[r2SCAN+rVV10] SnPb3Ge4Te8 in R3m, No. 160: bulk modulus = 37 GPa
[r2SCAN meta-GGA] Mo2Ru in I4/mmm: bulk modulus = 274 GPa
[r2SCAN+rVV10] 1T-SnSe2 in P-3m1, No. 164: bulk modulus = 33 GPa
[r2SCAN+U] Na2NiO2 in I4/mmm: bulk modulus = 51 GPa